Within HSE12s, molybdenum mononitride (MoN) (P6$_{3}$/mmc, no. 194) (uniaxial ε_[0001] = +1%, ε$_{⊥}$ = 0) (remark: without LO-TO splitting) is found to have a highest Γ-point phonon frequency of 645 1/cm.
Within r²SCAN, intermetallic Ni$_{2}$Pt$_{2}$Al (C2/m, no. 12) (remark: without LO-TO splitting) is found to have a highest Γ-point phonon frequency of 320 1/cm.
BaGeAs2O8 (C2/m) was studied in GGA-PBEsol (remark: without LO-TO splitting), where its highest Γ-point phonon frequency equals 898 1/cm.
La$_{2}$Zn$_{2}$PSbO$_{2}$ (P4mm, no. 99) (+3% axial strain in the [100] direction) was studied in PET-OMAD-S (machine-learned potential) (remark: without LO-TO splitting), where its highest Γ-point phonon frequency equals 365 1/cm.